Calculated properties

interstitial H in amorphous In-Sn-O with an In/Sn atomic ratio of 5/1
functional: HSE06
remark: a learned potential made the glass; the activation energy is too high, to judge by measurements on In-Ga-Zn oxides
standard deviation over samples of the long-range migration barrier from the deepest site, charge +1: 0.08 eV

in-plane Si diffusion at the Rh(111)/TiN(111) coincidence interface (Ti-terminated TiN), 16:13 surface unit cells, twist angle 13.9°, in-plane strain in TiN of -0.4% and -0.4%
functional: PBEsol
remark: the same calculation in r2SCAN missed its lab check; an idealized interface
Q = E<sub>f</sub> + E<sub>m</sub> along [-101] (E<sub>f</sub> = 0 if no defect must form): 2.97 eV
Q = E<sub>f</sub> + E<sub>m</sub> along [1-21] (E<sub>f</sub> = 0 if no defect must form): 2.97 eV
activation energy in the easiest direction minus the bulk value: -0.27 eV
difference between grain-boundary and bulk activation energies plus segregation energy (lowest-barrier direction): -0.27 eV

zinc-blende GaP [F-43m], Pt on Ga's site, charge +1, spin 1, about Cs symmetry, nucleus: P with 1 Pt at 2.32 Å and 3 Ga at 2.37 to 2.41 Å, 2.32 Å from the atom with the most spin, mean of 2 alike
functional: PBEsol on HSE06 geometries
remark: the ground state is unsure; the isotropic part lacks core polarization; in a test radical the isotropic part was over 25% off the all-electron value
isotropic hfcc a(³¹P): 50.9 MHz
³¹P anisotropic hyperfine coupling constant b (A∥ = a + 2b): 24.0 MHz

cubic ordered Ga<sub>0.25</sub>Al<sub>0.75</sub>P [P-43m, No. 215], Er-on-Ga substitution, ordered alloy
functional: r2SCAN
d<sub>NN</sub>(Er–P) at q = 0: 2.63 Å
Δr(Er) from the lattice site, q = 0: 0.02 Å

amorphous In-Ga oxide (In:Ga = 1:1), O atom (neighbours Ga at 1.85 Å (which has 5 O), In at 2.19 Å (3 O), In at 2.27 Å (5 O), In at 2.33 Å (6 O); 2.75 Å from the defect) at an O vacancy holding one H (charge +1; as H on metal; the missing O was bonded to 3 In and 1 Ga; nearest metals In at 2.5 Å, In at 2.5 Å, In at 2.7 Å, Ga at 2.7 Å and In at 3.0 Å)
functional: LAK ΔSCF on r2SCAN geometries
remark: not checked against measurements; a learned potential made the glass; includes a lasting rearrangement of the glass; without the cell's charged background, about 0.2 eV higher per unit of positive charge
oxygen 1s core-level binding energy minus its mean value in the film without defects: 0.43 eV

the aqueous cleavage of the Si-O bond of SiF3-OAl(OH)2(H2O) (a cluster model of a silicate of Al) by H3PO4, 3 further explicit waters, etchant at 1 mol/L, associative path
functional: r2SCAN-D4/SMD//B3LYP-D4
remark: this method missed its lab check; the metal has fewer neighbors than in many solids, so may react far more easily than its film; the metal may hold too few waters; forms with a further bridge, which can be much lower, were left out
Gibbs energy of activation at 25 °C taken as the largest increase from the reactants or any preceding minimum: 41.9 kJ/mol
log10(k<sub>Eyring</sub>/s⁻¹) per bond at 25 °C with 1 mol/L etchant: 5.5

Si<sub>0.5</sub>Ge<sub>0.5</sub>(100)-(2×1):Cl with one Cl per dimer atom, surface Ge atom (bonded to 3 Si, and to N of the adsorbate; 2.1 Å below the adsorbate-free surface's top heavy atom) beside intact adsorbed pyridine, adsorption density 0.82 nm⁻²
functional: r2SCAN ΔSCF on r2SCAN+rVV10 geometries
remark: one random arrangement of the alloy; a 3p hole stands in for the 3d one; a bond of the surface opens
Ge 3d5/2 core-level binding energy (CLBE, from the surface's pre-adsorption vacuum level, aligned to one measured peak): 35.74 eV
ΔBE(Ge 3d5/2) vs. the substrate peak: 0.75 eV
Ge 3d5/2 core-level shift excluding final-state screening, relative to the same line of the substrate: 0.58 eV
Ge 3d5/2 XPS shift due to final-state effects, measured from the substrate's own peak: 0.17 eV

baddeleyite-type HfO<sub>2</sub>, Y-on-Hf substitution complexed with a Ta-on-Hf substitution, most stable configuration of each charge state
functional: HSEsol
remark: not checked against measurements
relaxation volume in charge state +1 with the Fermi level at the valence band maximum: 1.8 Å³
relaxation volume ΔV<sub>rel</sub> of the +1 charge state, Fermi energy at the conduction band edge: 3.7 Å³

amorphous Ga-Zn oxide (Ga:Zn = 2:1), O atom (bonded to 2 Ga and 2 Zn; 3.24 Å from the defect) at interstitial H (charge -1; as a hydroxyl; nearest metals Ga at 2.4 Å, Zn at 2.5 Å, Zn at 2.7 Å, Ga at 3.2 Å and Ga at 3.2 Å)
functional: r2SCAN
remark: not checked against measurements; a learned potential made the glass; metals trap two of the electrons; without the cell's charged background, about 0.2 eV higher per unit of positive charge; with the core hole its sign may differ
initial-state chemical shift of the O 1s binding energy from its mean in the defect-free film: 0.82 eV
initial-state ΔBE(O 1s) vs. the same atom without the defect: -0.17 eV

solid C8H20Sb2 (SMILES C[CH2][Sb]([CH2]C)[Sb]([CH2]C)[CH2]C), P21/c molecular crystal with 4 formula units in the primitive unit cell
functional: rev-vdW-DF2
remark: this method missed its lab check on differences between like compounds; the crystal's bond lengths may be wrong, to judge by measurements; the crystal's structure is less sure, from a coarse mesh; this functional's sublimation energies depend on the pseudopotentials
electronic sublimation energy (no vibrational corrections): 112.7 kJ/mol
latent heat of sublimation at 298 K: 110.4 kJ/mol
cohesive energy of the crystal relative to unrelaxed molecules: 122.7 kJ/mol
monomer relaxation energy E(optimized) − E(crystal geometry): -10.1 kJ/mol

hydroxylated α-Al2O3(0001), with 15.3 bridging OH per nm², reaction O-H* + O-SiH(NMe2)2* → (O)2SiH(NMe2)* + HNMe2 (later ligand exchange; following O-H* + SiH(NMe2)3 → O-SiH(NMe2)2* + HNMe2; the grafted Si is bonded to one O of the surface), 1.37 nm² cell
functional: r2SCAN+rVV10
remark: this method missed its lab check on barriers; a higher saddle may lie on the way; a lower path may exist
energy barrier: 0.88 eV

(101)-oriented alpha-cristobalite SiO<sub>2</sub> with 4.9 Q3 Si-OH surface sites per nm², band of the Si-O stretch of OH bonded to Si (mixed with the bend of OH bonded to Ge; motion of the slab's own bonds; 4 modes per cell) at the reacting site before the step Ge-O-H* + Hf(NMe2)4 → Ge-O-Hf(NMe2)3* + HNMe2 (earlier: GeCl4 binds at O-H and loses Cl as HCl, then H2O replaces the grafted group's Cl with OH, releasing HCl (three times)), 1.6 nm² supercell
functional: PBEsol
remark: not checked against measurements; rough, from few k-points
in-plane infrared intensity I<sub>x</sub> + I<sub>y</sub> per cell: 470 km/mol

clean Al(111) single-crystal surface, ordered monolayer of the thiol C12H10S (R-SH → RS* + ½ H2, R = biphenyl-4-yl), molecular coverage 4.15 nm⁻², 2 per periodic cell
functional: rev-vdW-DF2
remark: this kind of calculation missed its lab check; such tilts were far too large
average angle between the molecular tails and the surface normal: 33.5 degrees

molybdenum (100) surface, bare before adsorption, with 2.5 × 10¹⁴ Br atoms/cm² adsorbed, reaction 1/2 Br2(g) → Br(surface), surface unit cell of 0.79 nm²
functional: RPBE//r2SCAN+rVV10
remark: r2SCAN+rVV10 missed its lab check; r2SCAN+rVV10's magnetism here may be an artefact
coverage-averaged reaction energy, 0 → this coverage: -2.55 eV
ΔE<sub>r</sub> averaged over the coverage interval starting at 1.3 nm⁻² and ending at this coverage: -2.58 eV

clean (10-10) surface of β-Si<sub>3</sub>N<sub>4</sub>, F atom (bonded to H, and to Si of the surface) of intact adsorbed HF, adsorption density 0.76 nm⁻²
functional: HSE06 ΔSCF on r2SCAN+rVV10 geometries
remark: not checked against measurements; at best metastable, as a reacted form is lower; less sure, as electrons probably drifted into a level that the hole pulls down
F 1s BE shift (reference: F attached to H in HF vapor): 1.61 eV

the reaction Ru(EtCp)2(g) + 31/2 O2(g) → Ru(s) + 14 CO2(g) + 6 H2(g) + 3 H2O(g)
functional: RPBE//rev-vdW-DF2
remark: this method missed its lab check, putting depositions too far uphill
electronic reaction energy ΔE<sub>r</sub>: -60.91 eV
free energy of reaction, ΔG<sub>r</sub>, at 200 °C and a partial pressure of 1 bar for each gas: -65.18 eV
free energy of reaction, ΔG<sub>r</sub>, at 300 °C and a partial pressure of 1 bar for each gas: -65.92 eV
free energy of reaction, ΔG<sub>r</sub>, at 400 °C and a partial pressure of 1 bar for each gas: -66.69 eV